Simulation summary

According to r2SCAN, ordered Hf₁.₅Ti₀.₅N [Amm2] has a volume of 14.5 Å³/atom.